Simulation summary

When Y₆Fe₃Ni (Cm) is calculated with r2SCAN, the ΔHf is 0.0 eV per atom.
When Ti₃S₄F (P1) is calculated with r2SCAN+rVV10, the ΔHf is -1.9 eV per atom.
We ran r2SCAN on Y₂Fe₃CoGe₄ (C222) and found that its ΔHf is -0.5 eV per atom.
We ran r2SCAN on GaB (Cccm) and found that its ΔHf is 0.1 eV per atom.
We ran r2SCAN on BaCa₂O₃ (Pnma) and found that its ΔHf is -2.8 eV per atom.
When YInN₂ (R3̄m) is calculated with r2SCAN+rVV10, the ΔHf is -1.0 eV per atom.
We ran r2SCAN on scandium phosphate (I4₁/a) and found that its ΔHf is -3.1 eV per atom.
We ran r2SCAN+U on NaCoTaO₄ (P1) and found that its ΔHf is -2.4 eV per atom.
When Ba₂NiPdO₅ (C2/m) is calculated with r2SCAN+U, the ΔHf is -1.9 eV per atom.
When Ti₂SiS₅ (R3̄m) is calculated with r2SCAN+rVV10, the ΔHf is -1.2 eV per atom.
We ran r2SCAN+rVV10 on ScAlSiO₅ (P2₁/c) and found that its ΔHf is -3.4 eV per atom.
We ran r2SCAN on VMnRuAl (F4̄3m) and found that its ΔHf is -0.5 eV per atom.